the PbCdTe2 (11-20) surface (R-3m, no. 166) (9.0 Å thick film) was studied in DFT (PBE), where its surface energy equals 0.1 J/m².
Within AM05, the Al4PAs2Sb (11-20) surface (R3m, no. 160) (10.2 Å thick film) (remark: doubtful: it includes the strain energy of another functional's geometry) is found to have a surface energy of 0.7 J/m².